When the OC(O)CC(O)CF2O/Cu(111) adsorption system is calculated with rev-vdW-DF2, the nearest surface Cu distance from adsorbate O is 1.99 Å, the nearest surface Cu distance from adsorbate C is 1.98 Å, the max. O-C bond length (adsorbate) is 1.38 Å, the maximum C-C bond length within the adsorbate is 1.56 Å and the d_C–F of the adsorbed species is 1.37 Å.